According to r²SCAN, antiperovskite rubidium auride oxide [Pm-3m] has a bulk modulus B of 18 GPa. According to r²SCAN, orthorhombic Pd2PtGe [Pnma] has a bulk modulus B of 168 GPa. At the r²SCAN+D4 level, La2CBr2 [P-3m1] shows a bulk modulus B of 29 GPa. According to r²SCAN+U, monoclinic Tl2Ti5O11 [P21/m] has a bulk modulus B of 34 GPa. According to r²SCAN+rVV10, trigonal Pt2Ga2Al [P-3m1] has a bulk modulus B of 167 GPa. Experiment gives CaGeO3 (perovskite) a bulk modulus of 198 GPa (adiabatic aggregate value). According to r²SCAN, CaGeO3 [R-3] has a bulk modulus B of 159 GPa. At the r²SCAN+rVV10 level, trigonal In3Se4 [P-3m1] shows a bulk modulus B of 43 GPa. At the r²SCAN+rVV10 level, orthorhombic CuAsSe [Pbcn] shows a bulk modulus B of 72 GPa. According to r²SCAN, tetragonal MnCoNiGa [P42/mmc] has a bulk modulus B of 180 GPa. According to r²SCAN+rVV10, tetragonal CsGe4Nb16Te16 [P4/m] has a bulk modulus B of 27 GPa. At the r²SCAN+rVV10 level, tetragonal NaBa2La5Zn16Al8 [P4/mmm] shows a bulk modulus B of 41 GPa. According to r²SCAN, monoclinic FeSiB [C2/m] has a bulk modulus B of 213 GPa.